First-principles data

formula  space group  theory  theoretical E_gap [eV]
F₄O₂SiTi  Cmme, #67  HSE06  3.97
BCd₁₅Cu₈HgIn₇S₃₂  P1, #1  r2SCANh  1.36
nickel iridium oxide (NiIrO₄)  Cmmm, #65  r²SCAN  0.00
ScB3C3  R-3c  HSE06  0.00